Relaxed structures from a DFT study of a free-standing (110) film of 10 cation layers cut from rock salt (Fm-3m) AlN; 2×2 cell, with 5 H2O taken up on each face per 46 Å² cell

They can include metastable forms, forms that only their symmetry keeps from distorting, and reference structures, such as a clean host or a free molecule. Many lattices were held, and may come from another functional. Learned potentials proposed many of the starting structures, and made any amorphous part.

A film (40 Al, 20 H, 40 N and 10 O atoms), relaxed in r2SCAN+rVV10:
110
Lattice="5.6991 0 0 0 8.0598 0 0 0 34.7" pbc="T T F"
H 2.356 4.192 6.98
H 3.893 3.826 7.35
N 2.972 3.966 7.753
H 3.023 4.795 8.357
H 5.69 1.171 8.97
H 2.847 2.532 8.969
H 0.002 2.798 8.998
H 0 5.341 8.958
H 5.674 6.969 9.042
H 2.876 7.09 9.348
N 0.005 1.974 9.589
N 0.002 6.124 9.602
O 2.856 1.886 9.705
O 2.858 6.186 9.69
H 1.587 4.026 10.011
Al 1.443 1.94 10.922
Al 4.269 1.96 10.898
Al 4.283 6.061 10.934
N 1.456 4.056 11.015
Al 1.43 6.103 10.951
O 4.285 4.057 11.089
O 4.293 8.056 11.144
O 1.428 8.056 11.152
N 0.003 2.004 12.342
N 2.871 1.994 12.347
Al 0.004 4.025 12.32
Al 2.876 4.028 12.334
Al 0.003 0.002 12.409
N 0.005 6.061 12.361
N 2.871 6.066 12.361
Al 2.87 8.058 12.41
N 1.437 0.002 13.819
N 4.288 0.002 13.826
Al 1.437 2.022 13.785
Al 4.288 2.02 13.789
N 1.437 4.029 13.76
N 4.286 4.029 13.79
Al 1.437 6.038 13.793
Al 4.288 6.04 13.798
Al 0.014 0.001 15.23
Al 2.861 0.001 15.23
N 0.014 2.021 15.212
N 2.861 2.02 15.213
Al 0.01 4.03 15.208
Al 2.864 4.03 15.21
N 0.014 6.039 15.217
N 2.861 6.04 15.219
Al 1.438 2.019 16.638
Al 4.287 2.019 16.639
N 1.438 4.031 16.637
N 4.287 4.031 16.644
Al 1.437 6.041 16.645
Al 4.288 6.041 16.647
N 1.438 0 16.65
N 4.287 0 16.65
N 0.013 2.016 18.06
N 2.862 2.016 18.061
Al 0.012 4.034 18.067
Al 2.863 4.034 18.068
N 0.013 6.044 18.068
N 2.862 6.044 18.075
Al 0.013 8.057 18.07
Al 2.863 8.057 18.072
Al 1.438 2.018 19.481
Al 4.286 2.018 19.481
N 1.439 4.036 19.496
N 4.286 4.035 19.497
Al 1.436 6.043 19.504
Al 4.289 6.043 19.502
N 1.439 8.055 19.497
N 4.286 8.055 19.497
N 0.014 2.018 20.885
N 2.862 2.018 20.893
Al 0.013 4.035 20.921
Al 2.862 4.037 20.925
N 0.012 6.043 20.922
Al 0.014 8.056 20.915
Al 2.862 8.054 20.92
N 2.862 6.043 20.952
Al 1.428 2.018 22.303
Al 4.296 2.014 22.303
N 1.43 0.017 22.351
N 4.296 0.022 22.351
N 1.429 4.019 22.368
N 4.297 4.009 22.364
Al 1.429 6.04 22.392
Al 4.301 6.042 22.378
O 0.019 2.012 23.568
O 2.853 2.012 23.56
O 0.011 6.072 23.623
N 2.88 6.071 23.696
Al 0.008 0.016 23.778
Al 2.854 0.058 23.76
Al 2.869 3.955 23.79
Al 5.695 3.976 23.813
H 3.01 6.04 24.701
O 4.282 0.142 25.022
O 4.282 3.901 25.007
N 1.427 0.08 25.11
N 1.431 3.988 25.122
H 4.301 1.046 25.363
H 1.399 0.924 25.67
H 1.416 3.184 25.739
H 4.271 4.549 25.742
H 1.427 4.811 25.715
H 1.423 7.355 25.753
H 4.437 6.813 26.354
N 4.383 5.984 26.958
H 5.298 5.852 27.376
H 3.752 6.206 27.72

A film (40 Al, 20 H, 40 N and 10 O atoms), relaxed in r2SCAN+rVV10:
110
Lattice="5.6991 0 0 0 8.0598 0 0 0 34.7" pbc="T T F"
H 0.498 4.176 6.977
H 4.668 3.803 7.377
N 5.595 3.951 7.762
H 5.549 4.782 8.363
H 2.873 1.145 8.978
H 0.021 2.519 8.97
H 2.856 2.772 8.988
H 2.865 5.319 8.963
H 2.889 6.948 9.036
H 5.688 7.075 9.347
N 2.859 1.955 9.588
N 2.862 6.106 9.602
O 0.009 1.87 9.704
O 0.007 6.171 9.688
H 1.278 4.009 10.01
Al 1.421 1.923 10.921
Al 4.294 1.947 10.897
Al 4.281 6.046 10.934
N 1.409 4.04 11.015
Al 1.435 6.087 10.951
O 4.278 4.041 11.088
O 4.27 8.041 11.142
O 1.437 8.041 11.15
N 2.861 1.989 12.341
N 5.692 1.979 12.346
Al 2.86 4.011 12.32
Al 5.688 4.013 12.333
N 2.86 6.046 12.361
N 5.692 6.051 12.36
Al 2.862 8.047 12.408
Al 5.693 8.043 12.408
Al 1.427 2.006 13.784
Al 4.275 2.004 13.788
N 1.427 4.014 13.759
N 4.277 4.014 13.789
Al 1.427 6.024 13.793
Al 4.275 6.026 13.797
N 1.427 8.047 13.818
N 4.275 8.047 13.825
N 0.003 2.006 15.212
N 2.85 2.006 15.212
Al 0 4.015 15.209
Al 2.853 4.015 15.207
N 0.003 6.026 15.216
N 2.85 6.025 15.219
Al 0.003 8.047 15.229
Al 2.85 8.047 15.23
Al 1.427 2.004 16.637
Al 4.276 2.004 16.639
N 1.427 4.016 16.637
N 4.276 4.016 16.644
Al 1.426 6.026 16.645
Al 4.277 6.026 16.646
N 1.427 8.045 16.65
N 4.276 8.045 16.65
N 0.002 2.002 18.06
N 2.851 2.002 18.06
Al 0.001 4.019 18.066
Al 2.852 4.019 18.067
N 0.002 6.03 18.068
N 2.852 6.03 18.075
Al 0.002 8.043 18.07
Al 2.851 8.042 18.071
Al 1.428 2.002 19.48
Al 4.276 2.002 19.481
N 1.428 4.02 19.495
N 4.275 4.02 19.497
Al 1.425 6.028 19.503
Al 4.279 6.028 19.502
N 1.428 8.04 19.496
N 4.275 8.04 19.496
N 0.004 2.002 20.885
N 2.851 2.002 20.892
Al 0.004 4.02 20.921
Al 2.852 4.022 20.924
N 0.002 6.028 20.921
Al 0.004 8.041 20.915
Al 2.852 8.039 20.919
N 2.852 6.028 20.952
Al 1.418 2.002 22.302
Al 4.285 1.999 22.302
N 1.419 0.001 22.351
N 4.286 0.006 22.351
N 1.418 4.003 22.368
N 4.286 3.994 22.364
Al 1.419 6.024 22.392
Al 4.291 6.026 22.378
O 0.009 1.996 23.567
O 2.842 1.996 23.56
O 0.001 6.056 23.622
N 2.87 6.055 23.696
Al 2.844 0.043 23.76
Al 5.697 0.002 23.777
Al 2.858 3.939 23.79
Al 5.684 3.96 23.812
H 3.001 6.024 24.701
O 4.272 0.126 25.022
O 4.271 3.885 25.007
N 1.416 0.063 25.109
N 1.42 3.97 25.122
H 4.29 1.03 25.363
H 1.389 0.906 25.672
H 1.405 3.164 25.736
H 4.261 4.534 25.741
H 1.417 4.79 25.718
H 1.412 7.337 25.75
H 4.424 6.797 26.353
N 4.375 5.966 26.954
H 5.294 5.832 27.363
H 3.751 6.184 27.723

A film (40 Al, 20 H, 40 N and 10 O atoms), relaxed in r2SCAN+rVV10:
110
Lattice="5.6991 0 0 0 8.0598 0 0 0 34.8" pbc="T T F"
H 2.017 3.491 6.992
H 1.322 4.923 7.323
N 1.863 4.168 7.732
H 1.272 3.71 8.427
H 2.942 2.555 8.928
H 5.664 5.295 9.03
H 0.004 6.923 9.043
H 2.793 5.463 9.053
H 2.868 0.934 9.215
H 0.041 1.21 9.184
N 0.002 6.103 9.639
N 2.879 1.852 9.653
O 0.024 2.003 9.725
O 2.851 6.145 9.739
H 4.29 4 10.05
Al 1.446 2 10.964
Al 4.294 1.951 10.993
Al 1.442 6.099 10.951
Al 4.27 6.109 10.972
O 1.439 4.009 11.132
N 4.286 4.017 11.063
O 1.431 8.058 11.184
O 4.295 8.055 11.195
Al 2.853 0.001 12.45
N 0.024 1.996 12.395
N 2.855 1.993 12.403
Al 0.025 4.033 12.369
Al 2.851 4.029 12.37
N 0.023 6.057 12.392
N 2.852 6.063 12.39
Al 0.022 8.056 12.451
Al 1.439 2.017 13.836
Al 4.288 2.02 13.833
N 1.439 4.029 13.832
N 4.287 4.03 13.802
Al 1.437 6.039 13.834
Al 4.289 6.037 13.83
N 1.438 8.057 13.868
N 4.288 8.057 13.861
N 0.012 2.019 15.255
N 2.865 2.019 15.257
Al 0.016 4.03 15.251
Al 2.861 4.03 15.251
N 0.012 6.038 15.258
N 2.865 6.038 15.258
Al 0.013 8.057 15.272
Al 2.864 8.057 15.272
Al 1.439 2.017 16.683
Al 4.287 2.017 16.682
N 1.439 4.029 16.686
N 4.288 4.029 16.679
Al 1.438 6.039 16.687
Al 4.288 6.039 16.686
N 1.439 8.057 16.692
N 4.288 8.057 16.693
N 0.014 2.014 18.103
N 2.864 2.014 18.104
Al 0.014 4.032 18.108
Al 2.863 4.032 18.11
N 0.014 6.042 18.11
N 2.864 6.042 18.117
Al 0.014 8.054 18.113
Al 2.863 8.055 18.114
Al 1.44 2.014 19.524
Al 4.288 2.014 19.524
N 1.44 4.033 19.54
N 4.287 4.033 19.536
Al 1.437 6.041 19.545
Al 4.291 6.041 19.544
N 1.441 8.053 19.538
N 4.287 8.052 19.54
N 0.014 2.014 20.928
N 2.865 2.014 20.935
Al 0.014 4.031 20.961
Al 2.865 4.033 20.965
N 0.016 6.042 20.963
N 2.864 6.041 20.994
Al 0.015 8.055 20.959
Al 2.864 8.051 20.962
Al 1.43 2.01 22.347
Al 4.298 2.015 22.346
N 1.432 0.018 22.393
N 4.3 0.015 22.401
N 1.429 4.007 22.406
N 4.299 4.014 22.404
Al 1.428 6.041 22.425
Al 4.301 6.038 22.426
O 0.007 2.012 23.613
O 2.873 2.016 23.602
O 0.016 6.062 23.664
N 2.863 6.054 23.732
Al 0.023 0.01 23.832
Al 2.871 0.06 23.802
Al 0.019 3.973 23.844
Al 2.847 3.962 23.824
H 2.867 6.07 24.745
O 4.3 0.007 25.072
N 1.456 0.159 25.143
O 1.428 3.925 25.057
N 4.278 3.969 25.157
H 4.317 0.8 25.612
H 1.446 1.077 25.58
H 1.372 4.606 25.745
H 4.282 3.15 25.755
H 4.242 4.779 25.764
H 1.523 7.516 25.868
H 5.558 6.36 26.375
N 0.45 5.899 27.068
H 5.607 5.145 27.476
H 0.611 6.573 27.808

A film (40 Al, 20 H, 40 N and 10 O atoms), relaxed in r2SCAN+rVV10:
110
Lattice="5.6991 0 0 0 8.0598 0 0 0 34.7" pbc="T T F"
H 5.187 4.191 6.989
H 1.028 3.826 7.348
N 0.11 3.965 7.757
H 0.164 4.793 8.362
H 2.835 1.164 8.98
H 5.691 2.53 8.975
H 2.847 2.791 9.001
H 2.843 5.336 8.968
H 2.818 6.965 9.046
H 0.02 7.087 9.354
N 2.849 1.97 9.596
N 2.846 6.121 9.609
O 0.001 1.884 9.711
O 0.002 6.184 9.696
H 4.429 4.024 10.017
Al 4.288 1.937 10.928
Al 1.414 1.958 10.905
Al 1.427 6.059 10.941
N 4.299 4.053 11.022
Al 4.273 6.1 10.958
O 1.429 4.055 11.096
O 1.438 8.054 11.151
O 4.271 8.054 11.158
N 2.847 2.002 12.349
Al 0.02 4.026 12.34
Al 2.847 4.024 12.327
Al 2.846 0 12.416
N 0.015 1.992 12.354
N 0.015 6.064 12.368
N 2.848 6.059 12.368
Al 0.015 8.056 12.416
N 1.432 0 13.833
N 4.279 0 13.825
Al 1.431 2.018 13.795
Al 4.279 2.02 13.791
N 1.43 4.027 13.797
N 4.279 4.027 13.766
Al 1.431 6.038 13.805
Al 4.279 6.036 13.8
N 0.003 2.018 15.219
N 2.856 2.018 15.219
Al 0.007 4.027 15.216
Al 2.852 4.027 15.214
N 0.003 6.038 15.223
N 2.856 6.038 15.226
Al 0.004 8.059 15.237
Al 2.855 8.058 15.237
Al 1.429 2.017 16.646
Al 4.279 2.017 16.645
N 1.429 4.029 16.65
N 4.279 4.029 16.643
Al 1.429 6.039 16.653
Al 4.279 6.039 16.652
N 1.429 8.057 16.657
N 4.278 8.057 16.657
N 0.004 2.014 18.067
N 2.854 2.014 18.067
Al 0.004 4.032 18.072
Al 2.853 4.032 18.073
N 0.004 6.042 18.074
N 2.854 6.042 18.082
Al 0.004 8.055 18.078
Al 2.853 8.055 18.079
Al 1.429 2.013 19.487
Al 4.277 2.012 19.487
N 1.43 4.034 19.501
N 4.277 4.033 19.499
Al 1.426 6.044 19.51
Al 4.28 6.044 19.508
N 1.43 8.053 19.505
N 4.277 8.053 19.505
N 0.005 2.012 20.891
N 2.853 2.012 20.899
Al 0.005 4.032 20.92
Al 2.853 4.035 20.924
N 0.003 6.045 20.928
Al 0.005 8.054 20.928
Al 2.853 8.052 20.932
N 2.853 6.045 20.958
Al 1.418 2.011 22.309
Al 4.286 2.015 22.308
N 1.419 0.01 22.375
N 4.287 0.019 22.37
N 1.42 4.012 22.357
N 4.287 4.007 22.356
Al 1.42 6.048 22.397
Al 4.291 6.046 22.384
O 0.009 2.017 23.574
O 2.843 2.017 23.566
O 0.001 6.016 23.628
N 2.871 6.017 23.702
Al 2.858 0.074 23.796
Al 5.684 0.053 23.819
Al 2.844 3.971 23.766
Al 5.698 4.013 23.783
H 3.001 6.049 24.707
O 4.271 0.127 25.013
O 4.273 3.885 25.026
N 1.42 0.04 25.128
N 1.417 3.95 25.116
H 4.291 2.98 25.366
H 1.405 0.844 25.745
H 1.39 3.107 25.678
H 1.415 7.277 25.721
H 4.259 7.537 25.746
H 1.413 4.736 25.757
H 4.41 5.27 26.359
N 4.349 6.1 26.962
H 5.256 6.226 27.399
H 3.701 5.882 27.711
